Calculations on LN-type ZnSnO₃ (+2.25% axial strain in the [0001] direction) with DFT (PBEsol) (remark: doubtful) yield a static dielectric constant of 17.
With DFT (PBEsol), we obtain for Cs₂Rb₂OIBr [I4mm, tetragonal] (remark: doubtful) a static dielectric constant of 9.